DFT results

C₂SeTeTl₄ (R3m) by r2SCAN+D3(BJ) => volume per atom 25.7 Å³/atom
HgMoTa₂ (Fm3̄m) by r²SCAN => volume per atom 17.8 Å³/atom